Simulation summary

Task: estimate the transition-state theory on rev-vdW-DF2//r2SCAN+rVV10 (no better than guessing on published processes) result for the initial uptake of RuO4 with no inhibitor on bare Mo(110) as against amorphous SiO2 with 4.1 × 10¹⁴ OH/cm² (precursor pressure of 10 Pa) (remark: this method missed its lab check on sticking probabilities; first steps on ideal surfaces, not a film's selectivity; one patch of a glass that a learned potential made; the limits are for a further step that takes 1 s or no time; the slab has a lower form; this approach missed its lab check on selectivity; uptake on Mo(110) may be too high).
Answer: lower bound on log10(r_uptake on Mo(110) / r_uptake on SiO2) at 150 °C 12.2, lower bound on log10(r_uptake on Mo(110) / r_uptake on SiO2) at 250 °C 10.7, lower bound on log10(r_uptake on Mo(110) / r_uptake on SiO2) at 350 °C 9.6, upper bound for the uptake rate on Mo(110) relative to that on SiO2, as log10, at 150 °C 24.7, upper bound for the uptake rate on Mo(110) relative to that on SiO2, as log10, at 250 °C 23.1 and upper bound for the uptake rate on Mo(110) relative to that on SiO2, as log10, at 350 °C 21.9